Calculated properties

| formula | space group | system | functional | remark | electronic DOS in a window of about ±0.4 eV centered on the Fermi energy [states/eV per atom] |
|---|---|---|---|---|---|
| Hf2TiN2 | C2/m | S substituting for N (next to 5 Hf and 1 Ti), 1 in 12 | r2SCAN | - | 0.403 |
| AuAl7 | #225 | In_Al (next to 12 Al), substituted fraction x = 1/56 | AM05 | doubtful | 0.377 |
| ordered Ta0.5Nb0.5WSe4 | #156 | - | LDA | - | 0.388 |
| CaSn2 | #166 | In_Sn (6-fold site), doped with 6.25% indium | PBEsol | - | 0.153 |
| Mo3PtSeS3Te4 | #160 | - | HSE06 | - | 0.197 |
| body-centered cubic Nb | - | As_Nb, doped with 6.25% arsenic | TM | - | 1.167 |
| Pt2Si3 | #194 | - | HSE12s | - | 0.215 |
| ZrNi2Zn3 | #191 | - | HSE06 | - | 0.449 |